Computed values

PBEsol on HSE06 bands+SOC gives conduction-band electrons in cooperite (PtS) (remark: Along at least one direction, the mobility isn't converged) a drift mobility at 300 K (a) of 280 cm²/(V s) and a drift mobility at 300 K (c) of 670 cm²/(V s).